Calculated properties

r²SCAN molecular dynamics run on free monolayer of h-BN, recoil ejection of N from the surface, kick 25° from the outward normal at a random open azimuth to the N atom, which has 3 N-B bonds to the surface and is outermost, 4.06 nm² cell at 0 K, one trajectory after a recoil of 20.71 eV finished: restoring force F acting on the recoiling N atom at 3.8 fs = 4.42 eV/Å, restoring force F acting on the recoiling N atom at 7.41 fs = 7.91 eV/Å, restoring force F acting on the recoiling N atom at 10.92 fs = 8.12 eV/Å, restoring force F acting on the recoiling N atom at 16.1 fs = 3.90 eV/Å, restoring force F acting on the recoiling N atom at 22.26 fs = 3.41 eV/Å, restoring force F acting on the recoiling N atom at 29.6 fs = 2.16 eV/Å
harmonic transition-state theory on RPBE//rev-vdW-DF2 run on H₂O* + I* → HI* + OH* on Mo(110) predosed to 6.2 I per nm², 1.12 nm² cell (remark: the path may rise further; only an estimate, as no saddle converged) finished: base-10 logarithm of the per-site forward rate constant in s⁻¹ at 200 °C and unit coverages = 2.1, base-10 logarithm of the per-site forward rate constant in s⁻¹ at 300 °C and unit coverages = 4.0, base-10 logarithm of the per-site forward rate constant in s⁻¹ at 400 °C and unit coverages = 5.3, log10 of the reverse rate constant in s⁻¹ at 300 °C, per site at unit coverages = 13.1
HISS run on wurtzite gallium nitride, vacancy-As pair (v(N)–As(N)), net spin 1 μB at charge 0 and 0 μB at charge -1 finished: configuration coordinate displacement ΔQ for the 0/-1 transition = 2.76 amu^½ Å, maximum displacement of any atom between the q = 0 and q = -1 geometries = 0.18 Å
r²SCAN+rVV10 run on pristine (1̄11) facet of m-HfO₂, Se atom (in HSe; bonded to H, and to 2 Hf of the surface) of reacted H2Se (split into HSe (on Hf) and H (on O)), coverage 0.76 per nm² (remark: other products may be lower) finished: bonded Se–H distance = 1.47 Å, length of the shortest bond from selenium to surface hafnium = 2.79 Å, max. Se-Hf bond length (adsorbate-substrate) = 2.90 Å, height above the topmost non-hydrogen atom of the adsorbate-free surface = 1.1 Å